Computed values

With r2SCAN, we obtain for AgZrLaN (Cmcm) (biaxial ε_∥ = -1%, (100) plane) a volume per atom of 19.4 Å³/atom. Calculations on Ga2Al6P6BiSb (Cm) with r2SCAN yield a volume per atom of 22.7 Å³/atom. Calculations on Ta4Si3P (R-3m) with r2SCAN yield a volume per atom of 16.7 Å³/atom. With SevenNet-0 (machine-learned potential), we obtain for PbCuF6 (R-3) (remark: doubtful: it relaxed to a cell whose proportions differ from the given one's by over 8%) a volume per atom of 16.0 Å³/atom. Calculations on In4ZnP4Se (R3m) with PET-OMat-S (machine-learned potential) yield a volume per atom of 26.0 Å³/atom. With vdW-DF-cx, we obtain for Ga2SiSe (Cm) a volume per atom of 23.9 Å³/atom. With PBEsol, we obtain for Au2Rh6Hf (Immm) a volume per atom of 15.0 Å³/atom. With PBEsol+SOC, we obtain for Al3Mo2Cu (P4/mmm) a volume per atom of 14.6 Å³/atom.